Formula & Symmetry & Case & Functional & Result \\
\hline
Cu$_2$AgPS$_4$ & No. 31 & Br$_{S}$ center (site 1 of 3), 1/16 substitution & DFT-r2SCAN & total magnetic moment per cell 1 μB; maximum atom-resolved spin moment 0.188 μB \\
ScBiO3 & Pnma & (100) surface, 8.8 Å film & SevenNet-l3i5 (machine-learned potential) & surface energy per unit area 0.78 J/m² \\